{"formula": "half-Heusler RuTeZr", "case": "start: HSE06", "xc": "G0W0@HSE06", "difference between the lowest direct and fundamental band gaps (E_dir − Eg) from G₀W₀ on top of HSE06 [eV]": 0.13}